Calculations on CrMn2Ga (Fm-3m, cubic) with DFT (r2SCAN) yield a DOS within ~0.4 eV of EF of 1.380 states/eV per atom, a spin polarisation of the electronic states near the Fermi level of -22.90 % and a largest on-site spin moment of 3.503 Bohr magnetons. Calculations on a neutral Cr_N center in Cr3N (P312, trigonal) (24-atom cell) with DFT (r2SCAN) yield a DOS within ~0.4 eV of EF of 0.884 states/eV per atom. Calculations on a S_Se center in famatinite-type Cu3AsSe4 (1 in 16) with hybrid DFT (HSE06) yield a DOS within ~0.4 eV of EF of 0.041 states/eV per atom. Calculations on InAl3N3P (P3m1, trigonal) with DFT-PBEsol yield a DOS within ~0.4 eV of EF of 0.077 states/eV per atom. Calculations on Au substituting for Cu in Nb5Cu4Si4 (I4/m) (25% Au) with hybrid DFT (HSE06) yield a DOS within ~0.4 eV of EF of 0.259 states/eV per atom. With v2-sregTM, we obtain for BaCaSnSb2 (C2) a DOS within ~0.4 eV of EF of 0.401 states/eV per atom. With DFT (r2SCAN), we obtain for a neutral V_O center (next to 2 Ru) in Ba3Ru2ZnO9 (P-3m1, trigonal) (30-atom cell) (remark: doubtful: the average over energy may be far from the value at the Fermi level itself, and can even change the other way) a DOS within ~0.4 eV of EF of 0.639 states/eV per atom. Calculations on a Ca_Sr center (4-fold site) in Sr3Mg2 (P4/mbm, tetragonal) (1 in 18) with DFT (r2SCAN) yield a DOS within ~0.4 eV of EF of 0.966 states/eV per atom. Calculations on a Mn_Ni center in Sc3Ru2Ni (P4/mmm, tetragonal) (1 in 4) with WC yield a DOS within ~0.4 eV of EF of 0.581 states/eV per atom, a spin polarisation of the electronic states near the Fermi level of -13.46 %, a net magnetic moment of the simulation cell (spin only) of 3.549 Bohr magnetons and a largest on-site spin moment of 3.532 Bohr magnetons. Calculations on V2Co3NiSi6 (R3m, rhombohedral) with DFT (LDA) yield a DOS within ~0.4 eV of EF of 0.439 states/eV per atom. Calculations on a neutral V_Ni center (10-fold site) in LaNi6Cu6 (C2/m, monoclinic) (26-atom cell) with DFT (r2SCAN) yield a DOS within ~0.4 eV of EF of 0.770 states/eV per atom. With DFT-PBEsol, we obtain for ordered RhAl1.5In1.5 (Pmc21, orthorhombic) a DOS within ~0.4 eV of EF of 0.357 states/eV per atom and an alloy formation enthalpy from the Pnma parent compounds RhIn3 and RhAl3 of 49.79 meV per atom.